Crystal & System & Theory & Remark & Quadrupole coupling C_Q of ¹⁷O [MHz] \\
\hline
amorphous ternary oxide containing gallium and zinc in a mole ratio of 2 to 1 & O atom (bonded to 1 Ga and 2 Zn; to 2 Ga and 2 Zn without the defect; 3.68 Å from the defect) at interstitial H (charge +1; as a hydroxyl; nearest metals Zn at 2.3 Å, Ga at 2.4 Å, Ga at 2.9 Å, Zn at 3.0 Å and Ga at 3.1 Å) & HSE06 on r2SCAN geometries & such values missed their lab check; a learned potential made the glass; includes a lasting rearrangement of the glass & -3.81 \\
amorphous Ga-Zn oxide (Ga:Zn = 5:1) & O atom (bonded to 2 Ga and 1 Zn; 3.79 Å from the defect) at interstitial H (charge -1; as a hydroxyl; nearest metals Ga at 2.3 Å, Ga at 2.4 Å, Ga at 2.6 Å, Zn at 2.7 Å and Ga at 3.1 Å) & HSE06 on r2SCAN geometries & such values missed their lab check; a learned potential made the glass; metals trap two of the electrons & 3.69 \\
amorphous ternary oxide containing indium and gallium in a mole ratio of 1 to 2 & O atom (bonded to 3 Ga; 3.16 Å from the defect) at an O vacancy with two H 3.5 and 4.1 Å away (charge 0; as two H on metals; the missing O was bonded to 1 In and 2 Ga; the metals nearest to the vacant site are Ga at 2.0 Å, In at 2.0 Å, Ga at 2.3 Å, In at 3.0 Å and In at 3.5 Å) & HSE06 on r2SCAN geometries & such values missed their lab check; a learned potential made the glass & 3.91 \\